CrTe5 (space group Cmcm, #63) / HSE06 / computed band gap E_g: 0.0 eV
RhMo3 (space group Pm-3n, #223), ε_biax = +1.5% in the (110) plane / PBEsol / computed band gap E_g: 0.0 eV
Al2Ga2Sc3N7 (space group R3m, #160), constrained to the Sc3In2Al2N7 lattice / r²SCANh+SOC / computed band gap E_g: 1.8 eV
SnMg2O4 (space group Cmc21, #36) / HSE06 / computed band gap E_g: 4.3 eV